{"formula": "LaUAs2 (lanthanum uranium arsenide)", "sg": "P4/mmm, #123", "xc": "GGA-PBEsol", "lowest optical phonon frequency at Γ (imaginary shown as negative) [cm-1]": 73.86}
{"formula": "Ta-Pd-Zn compound TaPdZn2", "sg": "P4/mmm, #123", "xc": "GGA-PBEsol", "lowest optical phonon frequency at Γ (imaginary shown as negative) [cm-1]": 108.8}
{"formula": "HfTaC2 (hafnium tantalum carbide)", "sg": "P4/nmm, #129", "xc": "PET-OMat-S (machine-learned potential)", "lowest optical phonon frequency at Γ (imaginary shown as negative) [cm-1]": 110.5}
{"formula": "HfTiN2", "sg": "P63/mmc", "xc": "PET-OMAD-S (machine-learned potential)", "lowest optical phonon frequency at Γ (imaginary shown as negative) [cm-1]": 80.14}
{"formula": "NiNb2S4Se2", "sg": "C2/m, #12", "xc": "rVV10", "lowest optical phonon frequency at Γ (imaginary shown as negative) [cm-1]": 72.52}
{"formula": "Ag-Cu compound Ag5Cu4", "sg": "P-3m1, #164", "xc": "EAM (force field)", "lowest optical phonon frequency at Γ (imaginary shown as negative) [cm-1]": 28.86}
{"formula": "TiPdNiAu", "sg": "I-4m2", "xc": "GGA-PBEsol", "lowest optical phonon frequency at Γ (imaginary shown as negative) [cm-1]": 151.3}
{"formula": "Zr-Au-Al compound ZrAuAl2", "sg": "Cmcm, #63", "xc": "GGA-PBEsol", "lowest optical phonon frequency at Γ (imaginary shown as negative) [cm-1]": 70.82}
{"formula": "Ga2Al2BAs5", "sg": "R3m, #160", "xc": "PET-OMat-S (machine-learned potential)", "lowest optical phonon frequency at Γ (imaginary shown as negative) [cm-1]": 44.65}
{"formula": "SrCuBiSe3", "sg": "P21/m", "xc": "GGA-PBEsol", "lowest optical phonon frequency at Γ (imaginary shown as negative) [cm-1]": 35.85}
{"formula": "Ba-Cu-Sn compound BaCuSn", "sg": "C2/m, #12", "xc": "SevenNet-0 (machine-learned potential)", "remark": "doubtful: it relaxed to a cell whose proportions differ from the given one's by over 8%", "lowest optical phonon frequency at Γ (imaginary shown as negative) [cm-1]": 53.92}
{"formula": "Ba-Mg-Pd-Al compound BaMgPdAl", "sg": "R3m, #160", "xc": "MACE-MPA-0 (machine-learned potential)", "lowest optical phonon frequency at Γ (imaginary shown as negative) [cm-1]": 63.61}
{"formula": "Sc5Co", "sg": "C2/m", "xc": "GGA-PBEsol", "lowest optical phonon frequency at Γ (imaginary shown as negative) [cm-1]": 106.6}
{"formula": "La5InSe4 (lanthanum indium selenide)", "sg": "I4/m, #87", "xc": "GGA-PBEsol", "lowest optical phonon frequency at Γ (imaginary shown as negative) [cm-1]": 61.85}
{"formula": "Zr-Pt-Ni compound Zr2PtNi2", "sg": "P4/mbm, #127", "xc": "MACE-MPA-0 (machine-learned potential)", "lowest optical phonon frequency at Γ (imaginary shown as negative) [cm-1]": 70.01}
{"formula": "Sn4PtS10 (tin platinum sulfide)", "sg": "C2/m, #12", "xc": "SevenNet-0+D3(BJ) (machine-learned potential)", "lowest optical phonon frequency at Γ (imaginary shown as negative) [cm-1]": 30.34}
{"formula": "Zr-Pt-Zn compound ZrPt5Zn4", "sg": "P4/mmm, #123", "xc": "GGA-PBEsol", "lowest optical phonon frequency at Γ (imaginary shown as negative) [cm-1]": 45.77}
{"formula": "Ti2PtSi2 (titanium platinum silicide)", "sg": "P4/mbm, #127", "xc": "PET-MAD-S 1.6 (machine-learned potential)", "lowest optical phonon frequency at Γ (imaginary shown as negative) [cm-1]": 70.98}
{"formula": "Mn5Co2", "sg": "C2/c", "xc": "GGA-PBEsol", "lowest optical phonon frequency at Γ (imaginary shown as negative) [cm-1]": 153.3}
{"formula": "Y-Ru-Ni compound Y5Ru4Ni", "sg": "P4/mmm, #123", "xc": "GGA-PBEsol", "lowest optical phonon frequency at Γ (imaginary shown as negative) [cm-1]": 41.88}
{"formula": "TaW2Mo4", "sg": "I4mm", "xc": "EAM (force field)", "lowest optical phonon frequency at Γ (imaginary shown as negative) [cm-1]": 77.26}
{"formula": "GaAlSe3 (gallium aluminum selenide)", "sg": "C2/m, #12", "xc": "MACE-MPA-0+D3(BJ) (machine-learned potential)", "lowest optical phonon frequency at Γ (imaginary shown as negative) [cm-1]": 42.56}
{"formula": "TaTi4C5 (tantalum titanium carbide)", "sg": "I4/m, #87", "xc": "PET-OMat-S (machine-learned potential)", "lowest optical phonon frequency at Γ (imaginary shown as negative) [cm-1]": 199.6}
{"formula": "Fe-Ni compound Fe3Ni2", "sg": "Pmna, #53", "xc": "EAM (force field)", "lowest optical phonon frequency at Γ (imaginary shown as negative) [cm-1]": -42.78}
{"formula": "TaNi7As2 (tantalum nickel arsenide)", "sg": "I4/mmm, #139", "xc": "MACE-MPA-0 (machine-learned potential)", "lowest optical phonon frequency at Γ (imaginary shown as negative) [cm-1]": 81.47}
{"formula": "HfTiNiSi2", "sg": "I-4m2", "xc": "PET-OMat-S+D3(BJ) (machine-learned potential)", "lowest optical phonon frequency at Γ (imaginary shown as negative) [cm-1]": 90.40}
{"formula": "Li2TlAsI6", "sg": "R-3, #148", "xc": "GGA-PBEsol", "lowest optical phonon frequency at Γ (imaginary shown as negative) [cm-1]": 33.40}
{"formula": "Fe-Co-Ni compound FeCo2Ni", "sg": "P4mm, #99", "xc": "PET-OMat-S (machine-learned potential)", "lowest optical phonon frequency at Γ (imaginary shown as negative) [cm-1]": 134.7}
{"formula": "In2S2Se", "sg": "C2/c, #15", "xc": "GGA-PBEsol", "lowest optical phonon frequency at Γ (imaginary shown as negative) [cm-1]": 55.52}
{"formula": "Hf4NbN4", "sg": "I4/m", "xc": "MACE-MPA-0 (machine-learned potential)", "lowest optical phonon frequency at Γ (imaginary shown as negative) [cm-1]": 99.37}
{"formula": "Zr2Pd2Au", "sg": "Cmcm", "xc": "GGA-PBEsol", "lowest optical phonon frequency at Γ (imaginary shown as negative) [cm-1]": 54.89}
{"formula": "HfZrAg", "sg": "P4/nmm", "xc": "MACE-MPA-0 (machine-learned potential)", "remark": "doubtful: it relaxed to a cell whose proportions differ from the given one's by over 8%", "lowest optical phonon frequency at Γ (imaginary shown as negative) [cm-1]": 67.49}